Computed values

Ag8ZnGa7O16(01-12) (R-3m, #166), slab: large / BEEF-vdW, on RPBE's structures / energy of adsorption E_ad of oxygen at the BEEF-vdW level: 3.13 eV / BEEF-vdW adsorption energy of OOH: 4.12 eV / ΔE_O* − ΔE_OOH* (BEEF-vdW): -0.98 eV